| formula | system | functional | remark | result |
|---|---|---|---|---|
| ZrSiO4 in non-crystalline form | one Kr atom, at one cell's bottleneck, in a ring of 5 Zr, 4 Si and 9 O atoms, centred 1.84 Å from the nearest atom of the undisturbed glass, closest contact Kr to O 2.63 Å | transition-state theory on r2SCAN+rVV10 | not checked against measurements; a learned potential made the glass; bonds of the glass change; uncertain by an order of magnitude or more; a real film may be far more permeable | log₁₀[P/(mol m⁻¹ s⁻¹ Pa⁻¹)] (that cell, dilute gas, 25 °C) -51.0; log₁₀[P/(mol m⁻¹ s⁻¹ Pa⁻¹)] (that cell, dilute gas, 200 °C) -37.4; log₁₀[P/(mol m⁻¹ s⁻¹ Pa⁻¹)] (that cell, dilute gas, 400 °C) -30.5; log₁₀[P/(mol m⁻¹ s⁻¹ Pa⁻¹)] (that cell, dilute gas, 900 °C) -23.6 |
| interstitial O near the interfaces of SiO2 on 4H-SiC(0001) and (000-1) | 0.6 Å into the amorphous SiO2 from interface 2, the C face, (000-1), of 4H-SiC against SiO2, bonded to 2 Si at charge 0, bonded to 2 Si at charge -2 | DFT-HSE06 | one site in one model; its rebonding leaves an atom further out short of a bond; the defect moves or rebonds away from this site; this method missed its lab check | C-13 Fermi-contact coupling constant of the atom with the highest spin density, charge state -1 102.5 MHz |